With HSE06, we obtain for the double perovskite Sr2FeReO6 (100) surface [I4/m, no. 87] (5.5 Å film) an ionization energy of 4.90 eV.
Calculations on the (110) surface of MnSn4Te5 [I4] (20.7 Å film) with r2SCAN (remark: not the ground state) yield an ionization energy of 4.31 eV.
With rev-vdW-DF2, we obtain for the Cd1 Pb2 S3 (100) surface [Imm2, no. 44] (4.2 Å film) an ionization energy of 5.27 eV.
Calculations on the S1 Sc1 Se1 (100) surface [P-1, no. 2] (11.2 Å film) with HSE06 yield an ionization energy of 5.05 eV.
With PBEsol, we obtain for the Cd2 Mg1 Se3 (010) surface [Imm2, no. 44] (12.8 Å film) an ionization energy of 6.01 eV.
With r2SCAN+D4, we obtain for the Ca1 O3 Sr2 (10-10) surface [P-3m1, no. 164] (12.3 Å film) an ionization energy of 3.11 eV.
With HSE12, we obtain for the Cd2 Se3 Zn1 (010) surface [Imm2, no. 44] (12.6 Å film) an ionization energy of 6.36 eV.
Calculations on a sheet of Zr6PS9Te2 (far pair) with r2SCAN (remark: doubtful) yield an ionization energy of 5.98 eV.
Calculations on the O4 Rh1 Sb1 (010) surface [P21/c, no. 14] (4.6 Å film) with r2SCAN+rVV10 yield an ionization energy of 7.53 eV.
Calculations on an atomically thin sheet of Sb2 Si1 Te4 [R-3m, no. 166] (2 layers) with rev-vdW-DF2 yield an ionization energy of 4.62 eV.
Calculations on the (11-20) surface of InBP2 [P3m1] (3.6 Å film) with PBEsol yield an ionization energy of 5.30 eV.
With HSE06, we obtain for the As1 H1 Rb2 Zn1 (100) surface [P21/m, no. 11] (13.4 Å film) an ionization energy of 2.62 eV.
With HSE06, we obtain for the Cl6 Cs2 K1 Rh1 (110) surface [Fm-3m, no. 225] (14.9 Å film) an ionization energy of 6.56 eV.
Calculations on an atomically thin sheet of Ge1 S1 Se1 Sn1 [P21/m, no. 11] (2 layers) with LDA yield an ionization energy of 5.05 eV.
With r2SCAN, we obtain for the Pb1 Sn2 Te3 (010) surface [Immm, no. 71] (9.5 Å film) an ionization energy of 4.36 eV.
With PBEsol, we obtain for the (010) surface of Ba2CaWO6 [C2/m] (8.8 Å film) an ionization energy of 5.42 eV.
Calculations on the Br1 K3 O1 (100) surface [P4/mbm, no. 127] (18.2 Å film) with HSE06 yield an ionization energy of 2.22 eV.
Calculations on the Cu2 I4 Zn1 (101) surface [I-42m, no. 121] (5.3 Å film) with HSE06 yield an ionization energy of 6.29 eV.
With PBEsol, we obtain for the Bi1 Cu1 Mn1 Se3 (010) surface [P21/m, no. 11] (7.8 Å film) (remark: not the ground state) an ionization energy of 4.78 eV.
With rVV10, we obtain for an atomically thin sheet of Mo1 Nb1 S3 Se1 [Cm, no. 8] (1 layer) an ionization energy of 5.90 eV.
Calculations on the Br3 Ca1 K1 (10-11) surface [R-3, no. 148] (12.5 Å film) with HSE06 yield an ionization energy of 6.98 eV.
Calculations on the (101) surface of scheelite-type LuVO4 [I41/a] (9.0 Å film) with HISS yield an ionization energy of 7.76 eV.
With HSE06, we obtain for the F6 In1 Ni1 (10-10) surface [R-3, no. 148] (7.3 Å film) (remark: doubtful: this k-mesh is coarse for a metal) an ionization energy of 10.84 eV.
Calculations on the F6 Mn1 Ni1 (11-20) surface [R-3, no. 148] (12.4 Å film) with r2SCAN+rVV10 yield an ionization energy of 8.29 eV.